DFT results

## Zn3Si7P6 (I-43m)
r²SCAN results
largest atomic moment: 0.10 μB
magnetisation: 0.06 T
size of the spin polarisation at Fermi level: 30 %

## VZn$_{4}$Mg$_{11}$Se$_{16}$ (I4/mmm)
r²SCAN results
largest atomic moment: 2.45 μB
magnetisation: 0.05 T
size of the spin polarisation at Fermi level: 88 %
lead of parallel spins over the best other order: 6 meV per magnetic atom

## ZnTi$_{2}$Sb$_{3}$ (Fmm2)
r²SCAN results
remark: the magnetic order is undecided
largest atomic moment: 0.40 μB
magnetisation: 0.00 T
size of the spin polarisation at Fermi level: 0.00 %
lead of parallel spins over the best other order: -1 meV per magnetic atom

## Mn2Ni3Ga (P63/mmc)
r²SCAN results
largest atomic moment: 3.99 μB
magnetisation: 0.00 T
size of the spin polarisation at Fermi level: 0.00 %
lead of parallel spins over the best other order: -7 meV per magnetic atom

## ReN2 (Pa-3)
r²SCAN results
largest atomic moment: 1.51 μB
magnetisation: 0.00 T
lead of parallel spins over the best other order: -21.4 meV per magnetic atom

## FeCoSi2 (P21)
r²SCAN results
largest atomic moment: 0.76 μB
magnetisation: 0.29 T
size of the spin polarisation at Fermi level: 29 %
lead of parallel spins over the best other order: 18 meV per magnetic atom

## HgMo$_{3}$Nb$_{3}$ (P4/nmm)
r²SCAN results
remark: the magnetic order is undecided
largest atomic moment: 0.19 μB
magnetisation: 0.00 T
size of the spin polarisation at Fermi level: 0.00 %
lead of parallel spins over the best other order: -1 meV per magnetic atom

## CoAu7As16 (P1)
r²SCAN results
largest atomic moment: 1.22 μB
magnetisation: 0.00 T
size of the spin polarisation at Fermi level: 0.00 %
lead of parallel spins over the best other order: -8 meV per magnetic atom

## ordered Hf$_{0.5}$Ti$_{0.5}$Pb (I4/mmm)
r²SCAN results
remark: the magnetic order is undecided
largest atomic moment: 0.51 μB
magnetisation: 0.03 T
size of the spin polarisation at Fermi level: 22 %
lead of parallel spins over the best other order: 1 meV per magnetic atom

## ZnBeMn$_{11}$Ca$_{5}$P$_{12}$ (P1)
r²SCAN results
largest atomic moment: 3.87 μB
magnetisation: 0.00 T
lead of parallel spins over the best other order: -393 meV per magnetic atom

## MoF3 (Pm-3m)
r2SCAN+U+rVV10 results
largest atomic moment: 1.73 μB
magnetisation: 0.00 T
lead of parallel spins over the best other order: -94 meV per magnetic atom
measured: MoF3 (distorted ReO3 type, R-3c): ordered moment 3 μB (for Mo)

## Cd$_{31}$CmPTe$_{23}$S$_{8}$ (Cm)
r2SCAN+rVV10 results
remark: the magnetic order is undecided
largest atomic moment: 6.70 μB
magnetisation: 0.04 T
lead of parallel spins over the best other order: 0.0 meV per magnetic atom

## FeSi22O44(PO4) (P1)
r²SCAN results
remark: the magnetic order is undecided
largest atomic moment: 3.73 μB

## Mo$_{3}$AsTe$_{3}$ (P6$_{3}$/m)
r2SCAN+rVV10 results
largest atomic moment: 0.37 μB
magnetisation: 0.10 T
size of the spin polarisation at Fermi level: 7 %
lead of parallel spins over the best other order: 4 meV per magnetic atom

## CoMn$_{3}$Ti$_{2}$ (P6$_{3}$/mmc)
r²SCAN results
largest atomic moment: 3.09 μB
magnetisation: 1.04 T
size of the spin polarisation at Fermi level: 14 %

## Mo$_{5}$N$_{8}$ (P2/m)
r²SCAN results
largest atomic moment: 0.57 μB
magnetisation: 0.00 T
size of the spin polarisation at Fermi level: 0.00 %
lead of parallel spins over the best other order: -124 meV per magnetic atom